Formula  Symmetry  System  Theory  Remark  Result
SiH3SiH2(ads) → SiH3(ads) + SiH2(ads) on Mo3Si(110) (Si termination, Si precoverage 14.8 nm⁻²)  -  1.35 nm² surface supercell  r2SCAN+rVV10//rev-vdW-DF2  not checked against measurements; the surface itself rearranges; an adsorbed state may be short-lived; the layer has a lower arrangement that the search missed  energy of reaction with all species adsorbed separately -0.48 eV
α-Al2O3  R-3c  Zn on Al's site next to Zn on Al's site, in its lowest form at each charge  DD-r2SCAN  not checked against measurements  relaxation volume ΔV_rel of the 0 charge state 11.1 Å^3
C-type yttrium oxide  -  Al_Y-Vac_O associate, charge 0, on the Y site with 6 O at 2.25 to 2.33 Å, atom: Y with 5 O at 2.22 to 2.30 Å, 2.3 Å from the defect  HSE06 ΔSCF on r2SCAN geometries  such values missed their lab check, which had only other elements  Y 3d XPS chemical shift vs. the equivalent site in the defect-free crystal -0.12 eV; ΔEB(Y 3d) relative to the perfect-crystal Y site average -0.15 eV
p(2×2) asymmetric-dimer phase of clean Si0.5Ge0.5(100)  -  surface Si atom (bonded to Si and 2 Ge, and to N of the adsorbate; 0.6 Å below the adsorbate-free surface's top heavy atom) beside intact adsorbed aniline, surface coverage 0.82 nm⁻²  PBEsol ΔSCF on r2SCAN+rVV10 geometries  one random arrangement of the alloy  Si 2p3/2 binding energy (referenced to the vacuum level of the adsorbate-free surface, calibrated to one measured line) 104.87 eV; Si 2p3/2 chemical shift referenced to the substrate's own Si 2p3/2 line 0.58 eV
SiH3SiH(ads) → SiH3(ads) + SiH(ads) on mixed-terminated (Co/Si) CoSi2(110)  -  -  r2SCAN+rVV10//rev-vdW-DF2  not checked against measurements  energy of reaction with all species adsorbed separately -0.38 eV
α-cristobalite SiO2(101) with 4.9 single silanols per nm²  -  reaction Ge-O-H* + SiH(NMe2)3 → Ge-O-SiH(NMe2)2* + HNMe2 (next cycle's ligand exchange; following O-H* + GeCl4 → O-GeCl3* + HCl and then O-GeCl3* + H2O → O-GeCl2(OH)* + HCl and then O-GeCl2(OH)* + H2O → O-GeCl(OH)2* + HCl and then O-GeCl(OH)2* + H2O → O-Ge(OH)3* + HCl; the grafted Ge is bonded to one O of the surface), 1.63 nm² cell  rev-vdW-DF2//r2SCAN+rVV10  r2SCAN+rVV10 missed its lab check on barriers; a higher saddle may lie on the way; a lower path may exist  activation energy Ea measured from the adsorbed state 0.65 eV; transition-state energy relative to the separated reactants -0.48 eV; backward activation energy from the adsorbed product complex 0.98 eV; effective barrier with desorption included (largest climb from any state to a later one along the reaction path) 0.65 eV
O vacancy with added S near the interface of orthorhombic Hf0.5Zr0.5O2(100) on amorphous SiO2  -  0.3 Å from interface 1, on the orthorhombic Hf0.5Zr0.5O2 side  HSE06  one site in one model; the passivant doesn't stay bonded at the defect; its depth differs with its charge  total spin moment in charge state +5 1 μ_B; nearest-neighbor distance of the S atom, to O, charge state +5 1.506 Å; intrinsic atomic orbital charge, S atom, q = +5 1.27 e; highest Hirshfeld atomic spin density, on S, q = +5 0.54 μ_B
hydrogenated a-Si containing 10 atomic percent hydrogen (represented by H12Si108)  -  reaction Si-Si + HBr → Si-Br + H-Si of one molecule with one Si-Si bond, at one 2.43 Å bond picked for a low product, with the attacked Si bonded to 4 Si, and the leaving Si to 4 Si at angles of 62°, 91° and 119° to the bond  PBE0-D3(BJ) on r2SCAN+rVV10 geometries  a learned potential made the glass  theoretical electronic gap of the cell at k = 0 before the gas molecule enters 2.23 eV
amorphous In-Ga-Zn oxide (In:Ga:Zn = 1:2:1)  -  O atom (neighbours Ga at 1.85 Å (which has 4 O), In at 2.12 Å (5 O), In at 2.12 Å (4 O); 3.14 Å from the defect) at an O vacancy holding one H (charge +1; as H on metal; the missing O was bonded to 2 In and 1 Ga; nearest metals Ga at 1.9 Å, In at 2.3 Å, In at 2.3 Å, Zn at 3.0 Å and In at 3.7 Å)  r²SCAN  not checked against measurements; a learned potential made the glass; without the cell's charged background, about 0.2 eV higher per unit of positive charge; with the core hole its sign may differ  initial-state O 1s binding energy relative to the average for oxygen in the defect-free film 0.17 eV; defect-induced initial-state shift in the O 1s binding energy of the same atom 0.32 eV
180° polarization domain wall on the (010) plane of orthorhombic HfO2 (space group No. 29, Pca2_1)  -  local Pbca wall (tetragonal reversed, polar layers in register), a/b strain +3%/0%  HSE06 on r2SCAN+rVV10 geometries  not checked against measurements  domain-wall energy 36.4 mJ/m²
Ge(111) with a full layer of F, one on each top Ge atom  -  etch step (*Ge)3GeF + H2O(g) → (*Ge)2GeF(OH) + *GeH (H2O breaking the Ge-Ge back bond), surface unit cell of 1.25 nm²  r2SCAN+rVV10  not checked against measurements  reactant adsorption energy before reaction (negative means binding) -0.57 eV; energy of reaction, separated reactants to product 0.45 eV
Ir(111), with a quarter layer of O in fcc hollows (2×2)  -  Cl atom (in Cl4Nb; bonded to Nb, and to Ir of the surface; Cl-Nb 2.52 Å, Cl-surface Ir 2.42 Å; one of 2 alike) of reacted NbCl5 (split into Cl4Nb (on Ir and O) and Cl (on Ir)), coverage 0.98 per nm²  r2SCAN+rVV10  other products may be lower  height z (z = 0 at the top heavy atom of the adsorbate-free surface) 1.2 Å